| crystal | symmetry | system | theory | remark | result |
|---|---|---|---|---|---|
| MoVS3Se | Pmm2 | Bi_S (site 2 of 3), 1 in 12 | HSE06+D3(BJ) | doubtful: this method may have relaxed the cell to another structure than the given one | mean density of states in a window of roughly ±0.4 eV centred on E_F 0.248 states/eV per atom |
| Rb2K4SbBi | P-6m2 | - | HSE03 | - | calculated maximum gap around the Fermi energy 0.377 eV; calculated electronic gap between occupied and empty levels 0.377 eV |
| SrTcO3 | C2/m | (1 0 0) surface plane, 12.2 Å film | SOGGA | - | calculated minimum vertical band gap 0.438 eV |
| Pb6STeSe4 | Cm | - | HSE | - | mixing energy relative to Pb6STe5 and Pb6SSe5 in the C2/m structure 4.369 meV per atom |
| LaN2 | I4/mmm | - | r²SCAN | - | lattice constant a 3.731 Å; lattice parameter c 6.234 Å |
| VWGeSi3 | Amm2 | neutral Vac_Ge, 36-atom cell, from the pure elements | HSE | doubtful: it includes the strain energy of another functional's geometry | E_form 2.8 eV |
| Sc3NiCu2 | Cmmm | (010) surface, 13.4 Å film | HSE | - | calculated bandgap energy 0.0 eV |
| Sb2AsS2 | C2/m | sheet, 1 layer | r2SCAN+D3(BJ)+SOC | - | conduction band minimum below the vacuum level 3.5 eV |